First-principles data

Q: What does ωB97X-D3(BJ) give for gaseous SnCl4⁺ (doublet, cation of: tin tetrachloride)?
A: The zero-point energy is 0.133 eV, the lowest harmonic wavenumber is 79 cm-1 and the highest harmonic wavenumber is 477 cm-1.

Task: estimate the ωB97X-D3(BJ) result for gaseous BCl2(OEt) (name: dichloro(ethoxy)borane).
Answer: zero-point energy 2.147 eV